{"compound": "Co1 Cu4 Li3 O8", "space_group": "C2/m", "method": "r2SCAN, from the Fermi surface", "mean plasma frequency [eV]": 2.25}
{"compound": "B2 Rh3 Y1", "space_group": "P6/mmm", "method": "r2SCAN+rVV10, from the Fermi surface", "mean plasma frequency [eV]": 4.96}
{"compound": "Lu4 Re1 Te2", "space_group": "I4/mcm", "method": "PBEsol, from the Fermi surface", "mean plasma frequency [eV]": 2.31}
{"compound": "La2 Mg1 Si2", "space_group": "P4/mbm", "method": "r2SCAN+rVV10, from the Fermi surface", "mean plasma frequency [eV]": 2.36}
{"compound": "B2 Ir2 Nd1 Pt1", "space_group": "Cmmm", "method": "r2SCAN+rVV10, from the Fermi surface", "mean plasma frequency [eV]": 5.10}
{"compound": "Fe1 Ni1 Sb2", "space_group": "P-3m1", "method": "r2SCAN, from the Fermi surface", "mean plasma frequency [eV]": 4.58}
{"compound": "Ca1 Cu3 Mg1 Zn1", "space_group": "P-6m2", "method": "r2SCAN, from the Fermi surface", "mean plasma frequency [eV]": 6.42}
{"compound": "antiperovskite Mn3PdN", "space_group": "Pm-3m", "method": "r2SCAN, from the Fermi surface", "mean plasma frequency [eV]": 3.06}
{"compound": "B1 Ni4 Sc1", "space_group": "P6/mmm", "method": "r2SCAN, from the Fermi surface", "mean plasma frequency [eV]": 3.78}
{"compound": "Fe2BeSi", "space_group": "P4/mmm", "method": "r2SCAN, from the Fermi surface", "mean plasma frequency [eV]": 5.39}
{"compound": "Ag1 Ge1 Sc1", "space_group": "P63mc", "method": "r2SCAN, from the Fermi surface", "mean plasma frequency [eV]": 1.45}
{"compound": "Cl2 Ge3 La3", "space_group": "C2/m", "method": "r2SCAN+rVV10, from the Fermi surface", "mean plasma frequency [eV]": 1.86}
{"compound": "Ni1 Pd2 Te6", "space_group": "P-31m", "method": "r2SCAN+rVV10, from the Fermi surface", "mean plasma frequency [eV]": 4.25}
{"compound": "Ba4 Cd1 Ge6", "space_group": "P-6m2", "method": "PBE, from the Fermi surface", "mean plasma frequency [eV]": 1.87}
{"compound": "In13 N3", "space_group": "R3m", "method": "r2SCAN+rVV10, from the Fermi surface", "mean plasma frequency [eV]": 5.55}
{"compound": "H1 La1 Si1", "space_group": "Cmcm", "method": "r2SCAN+rVV10, from the Fermi surface", "mean plasma frequency [eV]": 2.63}